Formula	Symmetry	System	Theory	Remark	Result
Co2 Ni5 Pd1	#160	Pt$_\text{Ni}$ (site 2 of 5), 20% Pt	DFT-r2SCAN	-	DOS near E$_F$ (about ±0.4 eV) 1.063 states/eV per atom; spin polarization near the Fermi level -71.97 %; total magnetization of the cell 7.399 Bohr magnetons; largest local spin magnetic moment μ$_{spin}$ 2.028 Bohr magnetons
Te4 Zr5	#87	P$_\text{Te}$, 1 in 12	DFT-PBEsol	-	DOS near E$_F$ (about ±0.4 eV) 0.686 states/eV per atom
C7 Ti1 Zr6	#12	-	DFT-HSE06	-	DOS near E$_F$ (about ±0.4 eV) 0.112 states/eV per atom
Sb3 Sc10 Sn3	#189	neutral V$_\text{Sn}$, 32-atom cell	DFT-PBEsol	-	DOS near E$_F$ (about ±0.4 eV) 0.949 states/eV per atom
Mg3HfNi8	Cm	neutral Ni vacancy (site 1 of 4), 36-atom cell	DFT-PBEsol	-	DOS near E$_F$ (about ±0.4 eV) 0.880 states/eV per atom
Cu3Au-type Ni$_3$Sn	-	Ca$_\text{Ni}$, 4.17% Ca	DFT-HSE06	-	DOS near E$_F$ (about ±0.4 eV) 0.309 states/eV per atom
C8 Ta5 V1 W2	#8	neutral Vac$_\text{C}$ (next to 6 Ta), 48-atom cell	mBEEF	-	DOS near E$_F$ (about ±0.4 eV) 0.361 states/eV per atom
B4 In1 P5	#44	-	DFT-HSE06	-	DOS near E$_F$ (about ±0.4 eV) 0.020 states/eV per atom
ordered LaRuSn$_{0.25}$Ge$_{0.25}$Si$_{0.5}$	#107	-	r²SCAN+SOC	-	DOS near E$_F$ (about ±0.4 eV) 0.679 states/eV per atom; enthalpy of mixing ΔH$_{mix}$ from the P4mm end members La$_2$Ru$_2$GeSi and La$_2$Ru$_2$SnSi 8.243 meV atom⁻¹
O1 Ti2 Zn1	#11	neutral V$_\text{Zn}$, 32-atom cell	r²SCAN+D3(BJ)-ATM	-	DOS near E$_F$ (about ±0.4 eV) 0.695 states/eV per atom
Mg2RhAl3	R-3m	Au substituting for Rh, 1 in 4	DFT-HSE06	doubtful	DOS near E$_F$ (about ±0.4 eV) 0.280 states/eV per atom
ordered V$_3$W$_{0.5}$Mo$_{0.5}$	#38	Fe$_\text{Mo}$, 1 in 4	r²SCAN+rVV10	-	DOS near E$_F$ (about ±0.4 eV) 1.167 states/eV per atom
B2 RuTi	-	Er replacing Ru, substitution level 1/16	DFT-PBEsol	doubtful: the run may have ended in a false, metastable or unconverged electronic or spin state	DOS near E$_F$ (about ±0.4 eV) 0.683 states/eV per atom; spin polarization near the Fermi level -28.56 %; total magnetization of the cell 2.635 Bohr magnetons; largest local spin magnetic moment μ$_{spin}$ 2.513 Bohr magnetons
Mg14 Ni1 Sn1	#38	neutral Sn$_\text{i}$, 32-atom cell	DFT-HSE06	-	DOS near E$_F$ (about ±0.4 eV) 0.342 states/eV per atom
D019 WCo3	P63/mmc	Ni substituting for Co, 1 in 18	DFT-r2SCAN	-	DOS near E$_F$ (about ±0.4 eV) 0.620 states/eV per atom; spin polarization near the Fermi level 0.30 %; total magnetization of the cell 9.01 Bohr magnetons; largest local spin magnetic moment μ$_{spin}$ 0.760 Bohr magnetons
B2 IrAl	-	vanadium-for-iridium substitution, 1 in 16	optB88-vdW	-	DOS near E$_F$ (about ±0.4 eV) 0.268 states/eV per atom; spin polarization near the Fermi level -15.61 %; total magnetization of the cell 2.984 Bohr magnetons; largest local spin magnetic moment μ$_{spin}$ 2.123 Bohr magnetons